{"compound": "a-InGaZnO4 containing one V_O (cooling rate = 3 K/ps)", "system": "168-atom sample no. 4", "method": "HSE06 (relaxed in HSE06) + transition-state theory with r2SCAN prefactors", "remark": "a learned potential made the glass; not checked against measurements", "log10 of the defect's diffusivity in cm²/s (charge +2, at 100 °C)": -29.4, "log10 of the defect's diffusivity in cm²/s (charge +2, at 200 °C)": -23.1, "log10 of the defect's diffusivity in cm²/s (charge +2, at 300 °C)": -19.0, "log10 of the defect's diffusivity in cm²/s (charge +2, at 400 °C)": -16.2}